DFT results

formula  symmetry  functional  non-f band gap (PBEsol, valence from the Hubbard-I limit) [eV]
rhombohedral EuLiCl₃  R3c  DFT-PBEsol  5.2